Simulation summary

LiNbO2 [P63/mmc] | r²SCAN | electron mass (in the ab plane) 2.1 m_e | electron mass (along c) 6.8 m_e
Cr3GaMg2S8 [R-3m] | r²SCAN | electron mass (in the ab plane) 0.48 m_e | electron mass (along c) 0.42 m_e
K2TeSe3 [P21/c] | r2SCAN+rVV10 | electron mass (at 4° from c) 0.53 m_e | electron mass (along b) 1.1 m_e | electron mass (at 4° from the normal to the bc plane) 3.5 m_e
MgSiTeO6 [P-31c] | r²SCAN | electron mass (in the ab plane) 0.45 m_e | electron mass (along c) 0.79 m_e
NaBeAsO4 [I-4] | r²SCAN | electron mass (in the ab plane) 0.55 m_e | electron mass (along c) 0.50 m_e
C7H8KNO3 [P21/c] | r2SCAN+rVV10 | electron mass (along b) 21 m_e | electron mass (at 3° from the normal to the ab plane) 25 m_e
C14H12N2NiO4 [P21/c] | r2SCAN+rVV10 | electron mass (along b) 34 m_e
cesium hexafluoroantimonate [R-3] | r²SCAN | electron mass (in the ab plane) 0.86 m_e | electron mass (along c) 0.97 m_e
Tl2LiNaCl8 [I-4] | r2SCAN+rVV10 | electron mass (in the ab plane) 0.51 m_e | electron mass (along c) 0.63 m_e
C40H24F4N2O8Rh2 [P-1] | r2SCAN+rVV10 | electron mass (along a) 1.0 m_e
Rb2MgC2O6 [R-3m] | r²SCAN | electron mass (in the ab plane) 1.1 m_e | electron mass (along c) 3.0 m_e
BaFeCl4 [I4122] | r2SCAN+U+rVV10 | electron mass (in the ab plane) 35 m_e
PaNa2Rb2Se4 [C2/m] | r2SCAN+rVV10 | electron mass (along b) 2.6 m_e
NH4LiBeF4 [Pna21] | r²SCAN | electron mass (along c) 0.64 m_e | electron mass (along b) 0.65 m_e | electron mass (along a) 0.68 m_e
LaAlS3 [P21/c] | r²SCAN | electron mass (along b) 0.52 m_e | electron mass (at 8° from c) 0.82 m_e | electron mass (at 8° from the normal to the bc plane) 7.8 m_e
Eu(CH3ON)2(HCO2)3 [C2] | r²SCAN | electron mass (at 3° from a) 12 m_e | electron mass (along b) 34 m_e
RbS2IO8 [C2/m] | r²SCAN | electron mass (along b) 0.73 m_e | electron mass (at 5° from the normal to the ab plane) 13 m_e
Sn2PuCsBr8 [P-1] | r2SCAN+rVV10 | electron mass (at 2° from [1−10]) 11 m_e
AgAs2F12 [P-1] | r2SCAN+rVV10 | electron mass (at 2° from b) 5.2 m_e | electron mass (at 28° from the normal to the bc plane) 44 m_e
ScCsSiS4 [P21/m] | r2SCAN+rVV10 | electron mass (along b) 0.88 m_e | electron mass (at 7° from the normal to the bc plane) 1.7 m_e | electron mass (at 7° from c) 8.9 m_e
NiHgLi2F6 [P21/c] | r2SCAN+U | electron mass (along b) 0.68 m_e | electron mass (at 10° from a) 0.69 m_e | electron mass (at 10° from the normal to the ab plane) 0.76 m_e
InVF3 [C2/m] | r2SCAN+U+rVV10 | electron mass (along b) 0.36 m_e | electron mass (at 7° from [10−1]) 2.0 m_e | electron mass (at 13° from [101]) 3.5 m_e
C4H2N3O4Rb [P21/c] | r2SCAN+rVV10 | electron mass (at 3° from c) 2.8 m_e | electron mass (along b) 4.3 m_e | electron mass (at 3° from the normal to the bc plane) 6.2 m_e
MgAg2F4 [I4/mmm] | r²SCAN | electron mass (in the ab plane) 0.52 m_e | electron mass (along c) 0.47 m_e
C12H6N4 [P21/c] | r2SCAN+rVV10 | electron mass (normal to the bc plane) 4.3 m_e | electron mass (along b) 8.5 m_e | electron mass (along c) 12 m_e
PuAc2Rb3Se6 [C2/m] | r2SCAN+rVV10 | electron mass (along b) 12 m_e | electron mass (at 5° from a) 42 m_e
(NH4)2SrFe(CN)6·2H2O [C2/c] | r2SCAN+rVV10 | electron mass (along c) 2.2 m_e | electron mass (normal to the bc plane) 5.2 m_e | electron mass (along b) 5.5 m_e
Cs4Re6C4N4S9 [P-1] | r2SCAN+rVV10 | electron mass (at 6° from [110]) 4.6 m_e | electron mass (at 20° from [1−10]) 7.6 m_e | electron mass (at 19° from the normal to the ab plane) 26 m_e
MoCr14O24 [P-1] | r2SCAN+U | electron mass (at 4° from b) 25 m_e
C10H10Ag3N3O12S2 [Pc] | r2SCAN+rVV10 | electron mass (along b) 3.5 m_e | electron mass (along c) 5.4 m_e
NpCu2Tl2S4 [C2/m] | r²SCAN | electron mass (along b) 2.4 m_e | electron mass (at 28° from [101]) 3.1 m_e | electron mass (at 7° from [10−1]) 8.1 m_e
C12H16MoO7P [P-1] | r2SCAN+rVV10 | electron mass (at 3° from [101]) 15 m_e